{"compound": "bare (100) face of TiN", "system": "RuO4 adsorbed on a full inhibitor layer of thiophene (bound by thiophene → C4H3S* + ½ H2; 3.9 per nm²), simulation cell cross-section 1.78 nm²", "method": "r2SCAN+rVV10", "remark": "not checked against measurements; its electronic state is in doubt", "molecular adsorption energy (negative if bound) [eV]": -4.23}
{"compound": "non-crystalline Si3N4 with 4.3 surface NH2 and 4.3 surface NH per square nanometer", "system": "HfCl4 adsorbed on a full inhibitor layer of CF3COOH (bound by CF3COOH + NH2* → C2O2F3* + NH3; 3.4 per nm²), less one molecule per cell,, simulation cell cross-section 1.16 nm²", "method": "r2SCAN+rVV10", "remark": "not checked against measurements; one patch of a glass that a learned potential made; the slab has a lower form", "molecular adsorption energy (negative if bound) [eV]": -1.03}
{"compound": "bare Cu(111)", "system": "methoxo(methyl)bis(methylcyclopentadienyl)hafnium adsorbed on a full inhibitor layer of acetylacetone (enol) (bound by Hacac → C5H7O2* + ½ H2; 2.7 per nm²), 1.48 nm² cell", "method": "rev-vdW-DF2//r2SCAN+rVV10", "remark": "not checked against measurements; the inhibitors move aside, over an unknown barrier", "molecular adsorption energy (negative if bound) [eV]": -0.53}
{"compound": "a-Ta2O5 with an OH site density of 4.7 sites/nm²", "system": "bis(ethylcyclopentadienyl)ruthenium adsorbed on a full inhibitor layer of (dimethylamino)trimethylsilane (bound by SiMe3(NMe2) + H* → SiC3H9* + C2H7N; 3.9 per nm²), simulation cell cross-section 1.27 nm²", "method": "optB88-vdW//r2SCAN+rVV10", "remark": "not checked against measurements; crowded by its periodic images; one patch of a glass that a learned potential made; the slab has a lower form", "molecular adsorption energy (negative if bound) [eV]": -1.10}
{"compound": "bare RuO2(110)", "system": "H2 adsorbed, 1.18 nm² cell", "method": "rev-vdW-DF2//r2SCAN+rVV10", "remark": "this method missed its lab check on desorption; its electronic state is in doubt; r2SCAN+rVV10's magnetism here may be an artefact", "molecular adsorption energy (negative if bound) [eV]": -0.50}
{"compound": "bare Co(0001)", "system": "TiCl4 adsorbed, 0.84 nm² cell", "method": "RPBE//r2SCAN+rVV10", "remark": "not checked against measurements", "molecular adsorption energy (negative if bound) [eV]": -0.38}
{"compound": "native cobalt oxide, modelled as wurtzite CoO(0001) with 5.7 bridging OH/nm²", "system": "MoCl5 adsorbed on a full inhibitor layer of butanethiol (bound by BuSH + OH* → C4H9S* + H2O; 5.7 per nm²), simulation cell cross-section 1.40 nm²", "method": "optB88-vdW//r2SCAN+rVV10", "remark": "not checked against measurements; this method nearly closes the oxide's gap", "molecular adsorption energy (negative if bound) [eV]": -0.90}
{"compound": "SiOCH model surface of methylated a-SiO2 (2.8 Si-CH3/nm², 1.4 OH/nm²)", "system": "(ethylcyclopentadienyl)(pyrrolyl)ruthenium adsorbed on a full inhibitor layer of acetic acid (bound by AcOH + OH* → C2H3O2* + H2O; 0.7 per nm²), simulation cell cross-section 1.45 nm²", "method": "optB88-vdW//r2SCAN+rVV10", "remark": "not checked against measurements; one patch of a glass that a learned potential made; the slab may have a lower form", "molecular adsorption energy (negative if bound) [eV]": -0.86}
{"compound": "amorphous HfO2 with 6.7 OH per nm²", "system": "H2 adsorbed on a full inhibitor layer of butylphosphonic acid (bound by BuPO3H2 + OH* → PC4H10O3* + H2O; 3.3 per nm²), 1.19 nm² cell", "method": "ωB97M-V//r2SCAN+rVV10", "remark": "r2SCAN+rVV10 missed its lab check on layers' densities and losses; one patch of a glass that a learned potential made", "molecular adsorption energy (negative if bound) [eV]": -0.02}
{"compound": "amorphous Al2O3 with 7.2 OH per nm²", "system": "MoCl5 adsorbed on a full inhibitor layer of hexanethiol (bound by HexSH + OH* → C6H13S* + H2O; 4.5 per nm²), 1.11 nm² cell", "method": "rev-vdW-DF2//r2SCAN+rVV10", "remark": "not checked against measurements; one patch of a glass that a learned potential made; the adsorbed precursor has a lower state, perhaps behind a barrier; the slab has a lower form", "molecular adsorption energy (negative if bound) [eV]": -0.49}
{"compound": "amorphous Si2N2O with surface coverages of 1.7 nm⁻² for NH2, 3.4 nm⁻² for OH and 3.4 nm⁻² for NH", "system": "MoCl5 adsorbed on a full inhibitor layer of (dimethylamino)trimethylsilane (bound by SiMe3(NMe2) + H* → SiC3H9* + C2H7N; 2.5 per nm²), simulation cell cross-section 1.18 nm²", "method": "rev-vdW-DF2//r2SCAN+rVV10", "remark": "not checked against measurements; one patch of a glass that a learned potential made; the slab has a lower form", "molecular adsorption energy (negative if bound) [eV]": -0.53}
{"compound": "hydroxylated monoclinic ZrO2(-111) with 4.5 bridging OH nm⁻²", "system": "HfCl4 adsorbed on a full inhibitor layer of ethanol (bound by EtOH + OH* → C2H5O* + H2O; 4.5 per nm²), simulation cell cross-section 1.33 nm²", "method": "HSE06-D3(BJ)//r2SCAN+rVV10", "remark": "not checked against measurements", "molecular adsorption energy (negative if bound) [eV]": -0.61}